First-principles data

We ran VASP (PBEsol) on the 4H polytype of SiC containing 10^20.7 Al dopant atoms/cm³ after 2200 °C growth in a 10^−1 bar hydrogen ambient with anion share 1 followed by annealing at 1200 °C (remark: hydrogen from H2 or its compound with the anion, whichever gives it the lower chemical potential) and found that its log10 of the p-type carrier density in 1/cm³ is 20.70, its base-10 logarithm of the compensating charge per cubic centimeter is 17.66, its log₁₀ of the solute saturation concentration in cm⁻³ is 20.70 and its supersaturation Δμ is -0.00407 eV.